Cs3CuCl5 in Ibam was studied in r2SCAN+rVV10, where its hole mass (along c) equals 4.3 m_e, its hole mass (along b) equals 4.5 m_e and its hole mass (along a) equals 14 m_e.